crystal  space group  system  functional  electron band mass [m_0]
double perovskite Cs2AgAuCl6  #139  under uniaxial strain of +0.8% in the [001] direction  optB88-vdW  0.30
rhombohedral lanthanum aluminate  -  -  MGGAC  0.73